DFT results

Task: estimate the r2SCAN + transition-state theory result for interstitial H in amorphous In-Sn oxide (In:Sn = 9:1) (153-atom sample no. 6) (remark: a learned potential made the glass; not checked against measurements).
Answer: D(H⁺)/D(D⁺) at 100 °C 1.8, D(H⁺)/D(D⁺) at 200 °C 1.5, D(H⁺)/D(D⁺) at 300 °C 1.4 and D(H⁺)/D(D⁺) at 400 °C 1.3

Task: estimate the r2SCAN + transition-state theory result for interstitial H in amorphous In-Ga-Zn oxide (In:Ga:Zn = 2:3:1) (174-atom sample no. 6) (remark: a learned potential made the glass; not checked against measurements).
Answer: D(H⁺)/D(D⁺) at 100 °C 2.4, D(H⁺)/D(D⁺) at 200 °C 1.8, D(H⁺)/D(D⁺) at 300 °C 1.6 and D(H⁺)/D(D⁺) at 400 °C 1.4